DFT results

When tetragonal RbInAl2Te4 [I422] is calculated with r²SCAN+rVV10, the ρ_calc is 4.99 g/cm3, the energy relative to the most stable decomposition products is 10 meV/atom and the energy of cohesion is 3.32 eV/atom. We ran DFT-r2SCAN on the (110) surface of LiAgTe [F-43m] and found that its IP from the functional used for the slab is 4.61 eV and its EA (slab functional) is 3.40 eV.